r2SCAN meta-GGA run on monoclinic HfO2 [P21/c] finished: shortest distance from Hf to another atom = 2.033 Å